Relaxed structures from a DFT study of gaseous CuF(hfac); name: fluoro(hexafluoroacetylacetonato)copper

They can include metastable forms and fragments. An ion may have rearranged or come apart. Learned potentials proposed many of the starting structures.

The neutral form of CuF(hfac) (5 C, 1 Cu, 7 F, 1 H and 2 O atoms, doublet), relaxed in ωB97X-D3(BJ):
16
pbc="F F F"
Cu -2.154 -0.807 1.2
F -3.119 -1.757 2.305
F 2.325 -1.019 2.278
C 2.017 -1.314 1.01
F 2.963 -0.792 0.215
F 2.032 -2.643 0.861
C 0.609 -0.761 0.676
O -0.301 -1.279 1.373
C 0.48 0.223 -0.318
C -0.763 0.759 -0.645
C -0.861 1.839 -1.745
F 0.33 2.106 -2.297
F -1.69 1.428 -2.713
F -1.345 2.974 -1.223
O -1.888 0.469 -0.137
H 1.367 0.573 -0.841

The cation of CuF(hfac) (5 C, 1 Cu, 7 F, 1 H and 2 O atoms, charge +1, triplet), relaxed in ωB97X-D3(BJ):
16
pbc="F F F"
Cu -2.235 -0.514 1.5
F -2.983 -1.34 2.796
F 2.052 -2.139 2.05
C 2.019 -1.368 0.987
F 2.871 -0.347 1.119
F 2.334 -2.063 -0.11
C 0.595 -0.775 0.774
O -0.31 -1.099 1.536
C 0.435 0.147 -0.353
C -0.839 0.784 -0.669
C -0.856 1.742 -1.896
F 0.067 2.685 -1.692
F -0.526 1.024 -2.972
F -2.045 2.284 -2.049
O -1.883 0.608 -0.039
H 1.304 0.37 -0.983

The anion of CuF(hfac) (5 C, 1 Cu, 7 F, 1 H and 2 O atoms, charge -1, singlet), relaxed in ωB97X-D3(BJ):
16
pbc="F F F"
Cu -2.597 -0.763 1.174
F -3.639 -1.783 2.265
F 2.581 -0.875 2.166
C 2.146 -1.275 0.952
F 3.032 -0.8 0.046
F 2.231 -2.617 0.915
C 0.678 -0.801 0.717
O -0.152 -1.331 1.449
C 0.483 0.191 -0.29
C -0.769 0.724 -0.591
C -0.833 1.81 -1.695
F 0.363 2.091 -2.259
F -1.655 1.431 -2.695
F -1.313 2.969 -1.201
O -1.901 0.479 -0.109
H 1.346 0.55 -0.844
